{"compound": "amorphous HfO2 with 6.7 F per nm²", "system": "N atom (bonded to 2 C and Hf, and to Hf of the surface; one of 2 alike) of intact adsorbed Hf(NMe2)4, coverage 0.84 per nm²", "method": "PBEsol ΔSCF on r2SCAN+rVV10 geometries", "remark": "not checked against measurements; one small patch, and a learned potential made the glass; the surface is metastable, as it has a lower form", "core-level shift (CLS) of N 1s referenced to the N atom with 2 C and one Hf as nearest neighbors in an isolated Hf(NMe2)4 molecule [eV]": 1.10}
{"compound": "antipolar orthorhombic (Pbca) ZrO2 co-doped with 6.25 cat.% Sc and 3.12 cat.% Mo", "system": "unstressed, disorder represented by a single Zr29Sc2MoO64 quasirandom cell", "method": "r²SCAN", "remark": "not checked against measurements", "total energy relative to the ferroelectric orthorhombic phase (Pca21) [meV per formula unit]": -5.8}